First-principles data

| compound | symmetry | case | functional | remark | A_iso(¹⁷⁷Hf) [MHz] | ¹⁷⁷Hf anisotropic hyperfine parameter b (A∥ = a + 2b) [MHz] |
|---|---|---|---|---|---|---|
| monoclinic HfO2 | P21/c | interstitial O next to interstitial O, charge -1, spin 1/2, about C1 symmetry, nucleus: Hf with 7 O at 2.05 to 2.25 Å, 3.02 Å from the atom with the most spin | r2SCAN on HSE06 geometries | this charge is never the stable one; the isotropic part lacks core polarization | -11.1 | -0.38 |